{"compound": "cation–anion codoped Pca2₁ HfO2 (Nb on 6.25% of cation sites, N on 3.12% of anion sites)", "system": "fully relaxed Hf30Nb2O62N2 supercell, one special quasi-random structure", "method": "HSE06 on r²SCAN+rVV10 geometries", "remark": "not checked against measurements", "theoretical band-gap energy (counting any defect levels) [eV]": 4.56}
{"compound": "Ni-substituted m-phase Hf0.5Zr0.5O2 (P21/c) with a Ni cation fraction of 6.25% and a compensating O-vacancy fraction of 3.12%", "system": "fully relaxed Hf15Zr15Ni2O62 supercell, one special quasi-random structure", "method": "PBEsol", "remark": "not checked against measurements", "theoretical band-gap energy (counting any defect levels) [eV]": 0.66}